amorphous mixed oxide of indium, gallium and zinc in the atomic proportions 1:2:1, Ga atom (bonded to 4 O; 3.18 Å from the defect) at interstitial H (charge -1; as a hydroxyl; nearest metals Zn at 2.5 Å, Zn at 2.5 Å, Zn at 2.5 Å, Ga at 3.2 Å and Ga at 3.2 Å) by LAK on r2SCAN geometries (remark: such values missed their lab check; a learned potential made the glass; metals trap two of the electrons, and in HSE06 such forms are almost never as stable as charge +1; includes a lasting rearrangement of the glass) => ⁷¹Ga C_Q 14.6 MHz